{"formula": "Si–O bond cleavage in the low-k organosilicate cluster model Si(CH3)(OH)2–OSi(OH)3 by F⁻ with NH4⁺ in aqueous solution", "case": "with 3 extra water molecules treated explicitly, 1 mol L⁻¹ preassembled etchant, via an associative pathway", "xc": "PBE0-D3(BJ)/SMD//B3LYP-D4", "remark": "this method missed its lab check", "Gibbs free energy of association of the separated reactants into the reactant complex at 25 °C [kJ/mol]": -5.3, "ΔG‡(TS1) vs. separated reactants (Si–F formation, 25 °C) [kJ/mol]": 51.0, "ΔGIM relative to the sum of the isolated reactants (adduct intermediate, T = 25 °C) [kJ/mol]": 40.4, "Gibbs energy at 25 °C of the second transition state, where the silicon–oxygen bond breaks, referenced to infinitely separated reactants [kJ/mol]": 58.4, "free energy of the product complex with respect to the isolated reactants at 25 °C [kJ/mol]": 22.4}
{"formula": "aqueous-phase hydrolysis of the In-N linkage by water in the InF2(H2O)-NHIn(OH)2(H2O) cluster representing InN", "case": "hydrolysis in pure water, 3 additional explicit water molecules", "xc": "LC-ωPBE-D3(BJ)/SMD//B3LYP-D4", "remark": "this method missed its lab check; includes the metal's uptake of water; the metal may hold too few waters; forms with a further bridge, which can be much lower, were left out", "Gibbs free energy of association of the separated reactants into the reactant complex at 25 °C [kJ/mol]": -47.1, "Gibbs free energy of the TS relative to separated reactants, In-N cleavage with H transfer, at 25 °C [kJ/mol]": 22.6, "free energy of the product complex with respect to the isolated reactants at 25 °C [kJ/mol]": -54.3}
{"formula": "aqueous-phase hydrolysis of the Hf-O linkage by water in the Hf(OH)3-OHf(OH)3 cluster representing HfO2", "case": "no extra explicit waters, [etchant] = 1 mol/L, by hydrolysis", "xc": "PBE0-D3(BJ)/SMD//B3LYP-D4", "remark": "this method missed its lab check; includes the metal's uptake of water; the metal may hold too few waters; forms with a further bridge, which can be much lower, were left out", "Gibbs free energy of association of the separated reactants into the reactant complex at 25 °C [kJ/mol]": -13.6, "free energy barrier to Hf–O bond breaking measured from the isolated reactants at 25 °C [kJ/mol]": 33.4, "free energy of the product complex with respect to the isolated reactants at 25 °C [kJ/mol]": 28.3}
{"formula": "H2O2/NH3(aq) oxidation of Si(OH)3-H (Si-H bond)", "case": "3 extra explicit H2O, preassociated etchant at 1 mol/L, multistep oxidation", "xc": "PBE0-D3(BJ)/SMD//B3LYP-D4", "remark": "this method missed its lab check", "Gibbs free energy of association of the separated reactants into the reactant complex at 25 °C [kJ/mol]": 6.0, "ΔG‡(TS1) vs. separated reactants (Si–O formation, 25 °C) [kJ/mol]": 51.5, "ΔGIM relative to the sum of the isolated reactants (adduct intermediate, T = 25 °C) [kJ/mol]": 33.3, "G(TS2) − G(separated reactants) for H–O bond making, Si–H and O–O bond breaking and H transfer at 25 °C [kJ/mol]": 68.0, "free energy of the product complex with respect to the isolated reactants at 25 °C [kJ/mol]": -423.5}
{"formula": "Si–O bond cleavage in the low-k organosilicate cluster model Si(CH3)(OH)2–OSiH3 by two HF molecules in aqueous solution", "case": "with 3 extra water molecules treated explicitly, 1 mol L⁻¹ preassembled etchant, via an associative pathway", "xc": "ωB97M-V/C-PCM//B3LYP-D4", "remark": "this method missed its lab check", "Gibbs free energy of association of the separated reactants into the reactant complex at 25 °C [kJ/mol]": 28.6}
{"formula": "the aqueous cleavage of the Ge-Ge bond of GeH(GeH3)2-GeH3 (a cluster model of germanium) by water (helped by NH3)", "case": "3 further explicit waters, etchant at 1 mol/L, direct path with no adduct", "xc": "r2SCAN-D4/SMD//B3LYP-D4", "remark": "this method missed its lab check", "Gibbs free energy of association of the separated reactants into the reactant complex at 25 °C [kJ/mol]": 26.3, "ΔG(separated reactants → intermediate) at 25 °C, with the bond cleaved and a new substituent on the central atom [kJ/mol]": 116.8, "Gibbs free energy change from the isolated reactants to the second transition state (hydrogen transfer) at 25 °C [kJ/mol]": 124.4, "free energy of the product complex with respect to the isolated reactants at 25 °C [kJ/mol]": 49.2}
{"formula": "the aqueous cleavage of the Si-N bond of Si(OH)2F-NHSiH3 (a cluster model of silicon nitride) by F⁻ with NH4⁺", "case": "3 further explicit waters, etchant at 1 mol/L, its parts already together, associative path", "xc": "LC-ωPBE-D3(BJ)/SMD//B3LYP-D4", "remark": "this method missed its lab check", "Gibbs free energy of association of the separated reactants into the reactant complex at 25 °C [kJ/mol]": 12.3, "ΔG‡(TS1) vs. separated reactants (Si–F formation, 25 °C) [kJ/mol]": 29.2, "ΔG for forming the first intermediate, an adduct, from the separate reactants at 25 °C [kJ/mol]": 5.2, "Gibbs free energy change from the isolated reactants to the second transition state (hydrogen transfer) at 25 °C [kJ/mol]": 28.3, "second-intermediate free energy referenced to the free reactants (adduct, 25 °C) [kJ/mol]": 17.5, "ΔG(TS3, Si–N cleavage + H transfer) vs. separated reactants at 25 °C [kJ/mol]": 22.0}
{"formula": "aqueous-phase hydrolysis of the Sn-O linkage by water in the SnF3-OSn(OH)3 cluster representing SnO2", "case": "hydrolysis in pure water, 3 additional explicit water molecules", "xc": "r2SCAN-D4/SMD//B3LYP-D4", "remark": "this method missed its lab check; includes the metal's uptake of water; the metal may hold too few waters; forms with a further bridge, which can be much lower, were left out", "Gibbs free energy of association of the separated reactants into the reactant complex at 25 °C [kJ/mol]": -185.4, "free energy barrier to Sn–O bond breaking measured from the isolated reactants at 25 °C [kJ/mol]": -118.3, "free energy of the product complex with respect to the isolated reactants at 25 °C [kJ/mol]": -154.8}
{"formula": "the aqueous cleavage of the Ge-O bond of Ge(GeH3)2(OH)-OGeH3 (a cluster model of germanium's native oxide) by HF with H3O⁺", "case": "3 further explicit waters, etchant at 1 mol/L, its parts already together, direct path with no adduct", "xc": "ωB97M-V/SMD//B3LYP-D4", "remark": "this method missed its lab check", "Gibbs free energy of association of the separated reactants into the reactant complex at 25 °C [kJ/mol]": 6.0, "G(TS) − G(separated reactants) for Ge–F bond making, Ge–O bond breaking and 3 H transfers at 25 °C [kJ/mol]": 14.3, "free energy of the product complex with respect to the isolated reactants at 25 °C [kJ/mol]": -10.0}
{"formula": "Si–O bond cleavage in Si(OSiH3)3-OSiH3 (a cluster model of SiO2) by H2F3⁻ in aqueous solution", "case": "3 added explicit waters, c(etchant) = 1 mol/L, along the associative path", "xc": "PBE0-D3(BJ)/SMD//B3LYP-D4", "remark": "this method missed its lab check", "Gibbs free energy of association of the separated reactants into the reactant complex at 25 °C [kJ/mol]": 40.0, "ΔG‡(TS1) vs. separated reactants (Si–F formation, 25 °C) [kJ/mol]": 61.8, "ΔG for forming the first intermediate, an adduct, from the separate reactants at 25 °C [kJ/mol]": 44.3, "Gibbs free energy change from the isolated reactants to the second transition state (hydrogen transfer) at 25 °C [kJ/mol]": 59.2, "second-intermediate free energy referenced to the free reactants (adduct, 25 °C) [kJ/mol]": 55.9, "Gibbs free energy change from the isolated reactants to transition state 3 (silicon–oxygen bond scission) at 25 °C [kJ/mol]": 61.5}
{"formula": "F⁻-induced Mo–O bond scission in the MoO3 model cluster MoO2(OH)-OMoO2OH in water", "case": "2 additional explicit water molecules, 1 M etchant, pathway in which the metal first binds the incoming group", "xc": "ωB97M-V/C-PCM//B3LYP-D4", "remark": "this method missed its lab check; includes the metal's uptake of water; the metal may hold too few waters; forms with a further bridge, which can be much lower, were left out", "Gibbs free energy of association of the separated reactants into the reactant complex at 25 °C [kJ/mol]": -45.1, "free energy of TS1 (Mo–F formation with H transfer) relative to the isolated reactants at 25 °C [kJ/mol]": -47.4, "Gibbs free energy of the intermediate (bond intact, new non-water ligand on the metal) relative to the separated reactants at 25 °C [kJ/mol]": -96.8, "G(TS2) − G(separated reactants) for Mo–O bond breaking with H transfer at 25 °C [kJ/mol]": -46.1, "free energy of the product complex with respect to the isolated reactants at 25 °C [kJ/mol]": -69.6}
{"formula": "aqueous cleavage of the Hf-O bond of Hf(OH)3-OY(OH)2(H2O) (a cluster model of doped or mixed HfO2) by F⁻", "case": "3 additional explicit water molecules, 1 M etchant, pathway in which the metal first binds the incoming group", "xc": "r2SCAN-D4/SMD//B3LYP-D4", "remark": "this method missed its lab check; includes the metal's uptake of water; the metal may hold too few waters; forms with a further bridge, which can be much lower, were left out", "Gibbs free energy of association of the separated reactants into the reactant complex at 25 °C [kJ/mol]": -85.4, "ΔG‡(TS1) vs. separated reactants (Hf–F formation, 25 °C) [kJ/mol]": -52.0, "Gibbs free energy of the intermediate (bond intact, new non-water ligand on the metal) relative to the separated reactants at 25 °C [kJ/mol]": -104.3, "Gibbs energy at 25 °C of the second transition state, where the hafnium–oxygen bond breaks, referenced to infinitely separated reactants [kJ/mol]": -58.2, "free energy of the product complex with respect to the isolated reactants at 25 °C [kJ/mol]": -85.7}
{"formula": "the aqueous cleavage of the Si-H bond of Si-H on the dimer of a nine-atom cage cut from Si(100) and capped with H (a cluster model of silicon) by F⁻", "case": "3 further explicit waters, etchant at 1 mol/L, associative path", "xc": "r2SCAN-D4/SMD//B3LYP-D4", "remark": "this method missed its lab check", "Gibbs free energy of association of the separated reactants into the reactant complex at 25 °C [kJ/mol]": 33.5, "ΔG‡(TS1) vs. separated reactants (Si–F formation, 25 °C) [kJ/mol]": 70.7, "ΔGIM relative to the sum of the isolated reactants (adduct intermediate, T = 25 °C) [kJ/mol]": 53.6, "Gibbs free energy of TS2 (Si–H bond cleavage with H transfer) relative to the separated reactants at 25 °C [kJ/mol]": 116.6}
{"formula": "aqueous etching reaction in which HF acts with HCl to split the Si–N bond of Si(OH)F2-NHSiH3 (a model cluster for Si3N4)", "case": "with 3 extra water molecules treated explicitly, 1 mol L⁻¹ preassembled etchant, via an associative pathway", "xc": "ωB97M-V/SMD//B3LYP-D4", "remark": "this method missed its lab check", "Gibbs free energy of association of the separated reactants into the reactant complex at 25 °C [kJ/mol]": 20.1, "free energy of TS1 (Si–F formation with H transfer) relative to the isolated reactants at 25 °C [kJ/mol]": 39.6, "ΔGIM relative to the sum of the isolated reactants (adduct intermediate, T = 25 °C) [kJ/mol]": -24.6, "free energy of the product complex with respect to the isolated reactants at 25 °C [kJ/mol]": -53.6}
{"formula": "aqueous-phase hydrolysis of the Mo-O linkage by water in the MoO2(OH)-OMoO2OH cluster representing MoO3", "case": "hydrolysis, 1 extra explicit water, pure water", "xc": "PBE0-D3(BJ)/SMD//B3LYP-D4", "remark": "this method missed its lab check; includes the metal's uptake of water; the metal may hold too few waters; forms with a further bridge, which can be much lower, were left out", "Gibbs free energy of association of the separated reactants into the reactant complex at 25 °C [kJ/mol]": 10.4, "Gibbs energy of the transition state relative to the separated reactants (Mo-O breaks and 2 H transfers, 25 °C) [kJ/mol]": 29.8, "free energy of the product complex with respect to the isolated reactants at 25 °C [kJ/mol]": 11.6}
{"formula": "oxidative attack of H2O2 on the Si–Si bond of Si(SiH3)F2–SiH3 (a cluster representing silicon) in water", "case": "extra explicit H2O: 4, etchant: 1 mol/L, reaction type: multistep oxidation", "xc": "PBE0-D3(BJ)/SMD//B3LYP-D4", "remark": "this method missed its lab check", "Gibbs free energy of association of the separated reactants into the reactant complex at 25 °C [kJ/mol]": 28.1, "free energy of TS1 (Si–O formation with H transfer) relative to the isolated reactants at 25 °C [kJ/mol]": 34.4, "ΔGIM relative to the sum of the isolated reactants (adduct intermediate, T = 25 °C) [kJ/mol]": 33.9, "Gibbs free energy of TS2 (Si–O formation, Si–Si and O–O cleavage, H transfer) relative to the separated reactants at 25 °C [kJ/mol]": 45.7, "free energy of the product complex with respect to the isolated reactants at 25 °C [kJ/mol]": -497.0}
{"formula": "HF-induced Si–Si bond scission in the silicon model cluster SiH2(SiH3)–SiH3 in the aqueous phase", "case": "6 added explicit waters, c(etchant) = 1 mol/L, along the associative path", "xc": "ωB97M-V/C-PCM//B3LYP-D4", "remark": "this method missed its lab check", "Gibbs free energy of association of the separated reactants into the reactant complex at 25 °C [kJ/mol]": 38.2, "Gibbs energy change at 25 °C on going from the separated reactants to transition state 1 (Si-F formation accompanied by 2 H transfers) [kJ/mol]": 99.6, "ΔGIM relative to the sum of the isolated reactants (adduct intermediate, T = 25 °C) [kJ/mol]": 89.7, "ΔG(separated reactants → TS2) at 25 °C (H transfer with Si–Si bond breaking) [kJ/mol]": 113.6, "free energy of the product complex with respect to the isolated reactants at 25 °C [kJ/mol]": -46.8}
{"formula": "the aqueous cleavage of the Si-Cl bond of Si(SiH3)3-Cl (a cluster model of silicon after a halogen's etch) by HF2⁻", "case": "2 further explicit waters, etchant at 1 mol/L, associative path", "xc": "ωB97M-V/SMD//B3LYP-D4", "remark": "this method missed its lab check", "Gibbs free energy of association of the separated reactants into the reactant complex at 25 °C [kJ/mol]": 15.5, "ΔGIM relative to the sum of the isolated reactants (adduct intermediate, T = 25 °C) [kJ/mol]": -12.1, "free energy of the product complex with respect to the isolated reactants at 25 °C [kJ/mol]": -24.3}
{"formula": "HO2⁻ cleavage of the Si–N bond in Si(NHSiH3)2(NH2)–NHSiH3 (Si3N4 cluster model) in aqueous solution, without O–O bond scission", "case": "3 added explicit waters, c(etchant) = 1 mol/L, along the associative path", "xc": "LC-ωPBE-D3(BJ)/SMD//B3LYP-D4", "remark": "this method missed its lab check", "Gibbs free energy of association of the separated reactants into the reactant complex at 25 °C [kJ/mol]": 5.2, "ΔG‡(TS1) vs. separated reactants (Si–O formation, 25 °C) [kJ/mol]": 40.0, "ΔG for forming the first intermediate, an adduct, from the separate reactants at 25 °C [kJ/mol]": 25.6, "Gibbs free energy change from the isolated reactants to the second transition state (hydrogen transfer) at 25 °C [kJ/mol]": 54.3, "second-intermediate free energy referenced to the free reactants (adduct, 25 °C) [kJ/mol]": 51.4, "Gibbs free energy change from the isolated reactants to transition state 3 (silicon–nitrogen bond scission) at 25 °C [kJ/mol]": 57.7}
{"formula": "aqueous-phase hydrolysis of the Ge-Si linkage by water in the Ge(SiH3)(OH)2-SiH3 cluster representing SiGe", "case": "direct reaction in pure water with 6 more waters included explicitly, no intermediate adduct", "xc": "r2SCAN-D4/SMD//B3LYP-D4", "remark": "this method missed its lab check", "Gibbs free energy of association of the separated reactants into the reactant complex at 25 °C [kJ/mol]": 4.3, "relative free energy of the first TS at 25 °C (Ge–O formation, Ge–Si rupture and H transfer, separated reactants taken as zero) [kJ/mol]": 138.7, "ΔG(separated reactants → intermediate) at 25 °C, with the bond cleaved and a new substituent on the central atom [kJ/mol]": 124.8, "free energy of the product complex with respect to the isolated reactants at 25 °C [kJ/mol]": -14.1}
{"formula": "Ga–O bond cleavage in GaF2(H2O)-OGa(OH)2(H2O) (a cluster model of Ga2O3) by HF in aqueous solution", "case": "3 additional explicit water molecules, 1 M etchant, pathway in which the metal first binds the incoming group", "xc": "r2SCAN-D4/SMD//B3LYP-D4", "remark": "this method missed its lab check; includes the metal's uptake of water; the metal may hold too few waters; forms with a further bridge, which can be much lower, were left out", "Gibbs free energy of association of the separated reactants into the reactant complex at 25 °C [kJ/mol]": -42.6, "free energy of TS1 (Ga–F formation with H transfer) relative to the isolated reactants at 25 °C [kJ/mol]": -19.5, "Gibbs free energy of the intermediate (bond intact, new non-water ligand on the metal) relative to the separated reactants at 25 °C [kJ/mol]": -58.1, "free energy of the product complex with respect to the isolated reactants at 25 °C [kJ/mol]": -37.8}
{"formula": "Ge–O bond cleavage in Ge(OH)3-OGe(OH)3 (a cluster model of GeO2) by HF in aqueous solution", "case": "6 added explicit waters, c(etchant) = 1 mol/L, along the associative path", "xc": "PBE0-D3(BJ)/SMD//B3LYP-D4", "remark": "this method missed its lab check", "Gibbs free energy of association of the separated reactants into the reactant complex at 25 °C [kJ/mol]": 5.8, "ΔG‡(TS1) vs. separated reactants (Ge–F formation, 25 °C) [kJ/mol]": 18.9, "ΔG for forming the first intermediate, an adduct, from the separate reactants at 25 °C [kJ/mol]": 7.9, "Gibbs free energy change from the isolated reactants to the second transition state (hydrogen transfer) at 25 °C [kJ/mol]": 10.6, "second-intermediate free energy referenced to the free reactants (adduct, 25 °C) [kJ/mol]": 11.8, "Gibbs free energy change from the isolated reactants to transition state 3 (germanium–oxygen bond scission) at 25 °C [kJ/mol]": 17.2}
{"formula": "silicon–fluorine bond scission in Si(OH)3-F on reaction with OH⁻ under aqueous conditions", "case": "2 added explicit waters, c(etchant) = 1 mol/L, along the associative path", "xc": "DLPNO-CCSD(T)/CBS//B3LYP-D4 plus ωB97M-V/SMD solvation", "remark": "this method missed its lab check", "Gibbs free energy of association of the separated reactants into the reactant complex at 25 °C [kJ/mol]": -35.4, "free energy of TS1 (Si–O formation with H transfer) relative to the isolated reactants at 25 °C [kJ/mol]": 18.8, "ΔGIM relative to the sum of the isolated reactants (adduct intermediate, T = 25 °C) [kJ/mol]": -33.0, "Gibbs energy at 25 °C of the second transition state, where the silicon–fluorine bond breaks, referenced to infinitely separated reactants [kJ/mol]": -25.1, "free energy of the product complex with respect to the isolated reactants at 25 °C [kJ/mol]": -45.3}
{"formula": "reaction of aqueous HF2⁻ with Sn(OH)3–OZn(OH)(H2O)2 breaking the Sn–O bond (cluster model of an oxide of In, Ga, Zn or Sn, e.g. IGZO or ITO)", "case": "3 additional explicit water molecules, 1 M etchant, pathway in which the metal first binds the incoming group", "xc": "ωB97M-V/C-PCM//B3LYP-D4", "remark": "this method missed its lab check; includes the metal's uptake of water; the metal may hold too few waters; forms with a further bridge, which can be much lower, were left out", "Gibbs free energy of association of the separated reactants into the reactant complex at 25 °C [kJ/mol]": -120.9, "ΔG‡(TS1) vs. separated reactants (Sn–F formation, 25 °C) [kJ/mol]": -84.4, "free-energy difference at 25 °C (first intermediate, with the bond intact and a non-water entering group attached to the metal, minus separated reactants) [kJ/mol]": -146.3}